Computed values

hexagonal GaN, beryllium–vacancy defect pair (Be_{Ga}–V_{Ga}), charge -1, spin 3/2, about C1 symmetry, nucleus: Ga with 4 N at 1.92 to 1.95 Å, 5.23 Å from the atom with the most spin by PBEsol on HSE06 geometries => e²qQ/h for ⁶⁹Ga 9.40 MHz, Voronoi atomic spin population ρ -0.002 electrons
beta-Ga2O3 (space group C2/m), iron–sulfur defect pair (Fe_{Ga}–S_{O}), charge +2, spin 5/2, on the O site with 3 Ga at a mean 1.91 Å and the Ga site with 6 O at a mean 2.00 Å, about C1 symmetry, nucleus: Ga with 4 O at 1.84 to 1.86 Å, 3.37 Å from the atom with the most spin by r2SCAN on HSE06 geometries (remark: the sign means little, as η is near 1) => e²qQ/h for ⁶⁹Ga -13.7 MHz